Be$_2$Cd$_3$Se$_5$ [Imm2] | PET-OMat-S (machine-learned potential) | bulk modulus B$_0$: 54 GPa
Fe$_3$Mn$_4$Ni [I4/mmm] | MACE-MPA-0 (machine-learned potential) | bulk modulus B$_0$: 122 GPa
Al$_3$As$_4$In$_2$Sb [Imm2] | r2SCAN | bulk modulus B$_0$: 64 GPa
Al$_4$GaPt [P4/mmm] | PET-OMat-S (machine-learned potential) | bulk modulus B$_0$: 88 GPa
C$_2$In$_2$TiZr$_3$ [P3m1] | SevenNet-l3i5 (machine-learned potential) | bulk modulus B$_0$: 109 GPa
AlAsS$_4$ [I$\bar{4}$] | HSE06 | bulk modulus B$_0$: 21 GPa
scandium antimonide (ScSb) [P2$_1$3] | PET-OMat-S (machine-learned potential) | bulk modulus B$_0$: 67 GPa; vs observed: ScSb (Fm-3m): bulk modulus 58 GPa
SeSiY$_2$ [R$\bar{3}$m] | HSE06 | bulk modulus B$_0$: 69 GPa